Computed values

Q: What does N12 give for C10H6Tl2F4N4 (C2/m) (at 2 GPa)?
A: The effective mass of electrons is 1.84 m_e.